Task: estimate the isotropic Eliashberg theory in PBEsol result for Pd$_{3}$CuH$_{2}$ in P$\bar{4}$m2.
Answer: isotropic Eliashberg T$_{c}$ 0.0 K